Calculated properties

NaAlAsO4F (space group C2/c) by SevenNet-l3i5+D3(BJ) (machine-learned potential) → heat of formation -2.28 eV/atom
MgCd2O3 (space group Cmc21), (100) surface, 15.8 Å film by DFT-LDA → calculated smallest valence-to-conduction band gap at the same k-point 0.888 eV
cesium hexachloroselenate(110) slab (space group Fm-3m), 7.3 Å film by PET-OMat-S (machine-learned potential) → surface energy per unit area 0.07 J/m2
Hf2ZrVN4 (space group R3m), Sc atom occupying a Hf lattice site (site 2 of 2), 1 in 8 by MS0 (remark: doubtful: the cells may be in different spin or electronic states, so their differences needn't come from the stated change) → cell spin magnetic moment 5.613 μ_B